Computed values

a single gas-phase pair of neutral Sc and Fe atoms (lowest state identified, atoms colliding head-on, vs. initial relative kinetic energy) was studied in scalar-relativistic CCSD(T) (remark: not checked against measurements; a point of its curve is missing; less sure, as one determinant describes the pair poorly), where its apsis of the collision at 3 eV equals 1.459 Å.